Computed values

Sn6In4Zn2Ba7Br2 in R-3m
functional: r2SCAN+rVV10
rigidity modulus: 21 GPa
elastic modulus (E): 52 GPa

SnAlZr6 in P-6m2
functional: DFT-r2SCAN
rigidity modulus: 32 GPa
elastic modulus (E): 86 GPa

W3TiN6 in P63/mcm
functional: DFT-r2SCAN
rigidity modulus: 141 GPa
elastic modulus (E): 353 GPa

Zr3N2 in R-3c
functional: DFT-r2SCAN
rigidity modulus: 122 GPa
elastic modulus (E): 306 GPa

HgGaIO6 in P-31c
functional: r2SCAN+rVV10
rigidity modulus: 36 GPa
elastic modulus (E): 98 GPa

SnPbBaF6 in P4/nmm
functional: r2SCAN+U
rigidity modulus: 20 GPa
elastic modulus (E): 50 GPa

WTi3Ge4Sb4 in P4mm
functional: DFT-r2SCAN
rigidity modulus: 86 GPa
elastic modulus (E): 208 GPa

MnSbS2Br in C2/m
functional: r2SCAN+rVV10
rigidity modulus: 27 GPa
elastic modulus (E): 67 GPa

ordered Ba0.5Sr4Ca0.5Si2Se4 in P21/m
functional: DFT-r2SCAN
rigidity modulus: 25 GPa
elastic modulus (E): 63 GPa

GaCo11 in P-3m1
functional: DFT-r2SCAN
rigidity modulus: 56 GPa
elastic modulus (E): 153 GPa

Ta3V2Si3B in P63/mcm
functional: DFT (LDA)
rigidity modulus: 154 GPa
elastic modulus (E): 382 GPa

Ti35ZrN42 in P1
functional: DFT-r2SCAN
rigidity modulus: 164 GPa
elastic modulus (E): 400 GPa

Cu5La3 in R-3m
functional: DFT-r2SCAN
rigidity modulus: 15 GPa
elastic modulus (E): 40 GPa

LiCl·H2O in Pmma
functional: r2SCAN+rVV10
rigidity modulus: 16 GPa
elastic modulus (E): 41 GPa

V5O12 in C2
functional: r2SCAN+U
rigidity modulus: 26 GPa
elastic modulus (E): 66 GPa

Nb2Ta6PS in P4mm
functional: DFT-r2SCAN
rigidity modulus: 70 GPa
elastic modulus (E): 179 GPa

Cu2InAlSe2S2 in P1
functional: DFT-r2SCAN
rigidity modulus: 29 GPa
elastic modulus (E): 77 GPa

InGaN2 in P3m1
functional: DFT-r2SCAN
rigidity modulus: 73 GPa
elastic modulus (E): 190 GPa

GdCd7Zn8AsTe7Se8 in R3m
functional: r2SCAN+rVV10
rigidity modulus: 17 GPa
elastic modulus (E): 46 GPa

Sn2Ni3Sb in Cmcm
functional: DFT-r2SCAN
rigidity modulus: 60 GPa
elastic modulus (E): 155 GPa

MoGaAl in P3212
functional: r2SCAN+rVV10
rigidity modulus: 40 GPa
elastic modulus (E): 110 GPa

Ru2NbAl in Fm-3m
functional: DFT-r2SCAN
rigidity modulus: 135 GPa
elastic modulus (E): 342 GPa

ordered Sn0.25Ge0.5Si0.25 in I-42d
functional: r2SCAN+rVV10
rigidity modulus: 49 GPa
elastic modulus (E): 119 GPa

Ni2SbTe2 in P63/mmc
functional: DFT-r2SCAN
rigidity modulus: 18 GPa
elastic modulus (E): 48 GPa

V2Pb3O9 in P21/m
functional: r2SCAN+U
rigidity modulus: 23 GPa
elastic modulus (E): 61 GPa

In2S3 in I41/amd
functional: DFT-r2SCAN
rigidity modulus: 22 GPa
elastic modulus (E): 59 GPa

LaLuSiO5 in P21/c
functional: DFT-r2SCAN
rigidity modulus: 52 GPa
elastic modulus (E): 133 GPa

GeTaMoO6 in P42nm
functional: r2SCAN+U+rVV10
rigidity modulus: 104 GPa
elastic modulus (E): 274 GPa

monoclinic sodium cobalt silicate
functional: r2SCAN+U
rigidity modulus: 31 GPa
elastic modulus (E): 82 GPa

Nb2ZrO7 in C2/c
functional: DFT-r2SCAN
rigidity modulus: 68 GPa
elastic modulus (E): 175 GPa

ordered Mg0.5Zn0.5O in Pna21
functional: r2SCAN+rVV10
rigidity modulus: 45 GPa
elastic modulus (E): 121 GPa

inverse spinel magnesium indium oxide in Imma
functional: DFT-r2SCAN
rigidity modulus: 59 GPa
elastic modulus (E): 156 GPa